DFT results

Crystal	Symmetry	System	Theory	Nearest-neighbour Zn–As distance, charge state +2 [Å]	Nearest-neighbour Zn–Al distance, charge state 0 [Å]
ordered In0.25Al0.75As	P-43m	Zn interstitial defect (Zn_{i}), chemically ordered alloy	DD-RSH-CAM	2.47	2.60